Calculated properties

| crystal | space group | system | functional | remark | result |
|---|---|---|---|---|---|
| In₅GaN₆ | P31m | - | DFT (PBEsol) | without LO-TO splitting | highest zone-center phonon 606 cm-1 |
| chalcopyrite MgSiAs₂ | I4̄2d | (100) in-plane biaxial strain of +1.6% | DFT (PBEsol) | without LO-TO splitting | highest zone-center phonon 382 cm-1 |
| Ta₂NbWRu₂ | Cmmm | -3% uniaxial deformation along [001] | r2SCAN meta-GGA | - | density of states within about 0.2 eV of the Fermi level 0.622 states/eV per atom; energy relative to the unstrained cell 13.09 meV/atom; uniaxial stress, positive in tension -9.091 GPa |
| Nb₂TaC₃ | Immm | - | DFT (PBEsol) | - | density of states within about 0.2 eV of the Fermi level 0.330 states/eV per atom; shear modulus (Hill average) 217.8 GPa; Young's modulus (Hill average) 535.2 GPa; Drude plasma energy (mean over directions) 7.215 eV; resistivity times mean free path, ρλ (mean over directions) 7.939 10⁻¹⁶ Ω m²; Poisson's ratio (Hill average) 0.229 |